First-principles data

GaTiSe3 in Pnma / HSE06 / calculated direct band gap: 1.22 eV
GaCrIrO6 in P42nm, no. 102 / HSE06 / calculated direct band gap: 0.90 eV
Rb3CeU2Se6 in C2/m / r²SCAN+rVV10 / calculated direct band gap: 0.30 eV / calculated band gap with SOC: 0.17 eV
RaAgAmS3 in C2/m, no. 12 / HSE06 / calculated direct band gap: 1.44 eV